| Compound | Case | Method | Remark | Forward activation energy [eV] | Back-reaction barrier, Eb,rev [eV] | ΔE = E_final − E_initial [eV] |
|---|---|---|---|---|---|---|
| regular C-C bond near the SiO2/4H-SiC interface (polar faces, model 4) | 1.1 Å into the 4H-SiC from interface 1, the Si face, (0001), of 4H-SiC against SiO2, total charge 0, reaction: C-C + H2 → C-H + H-C | RPBE | one path at one site in one model; not checked against measurements | 3.62 | 3.23 | 0.40 |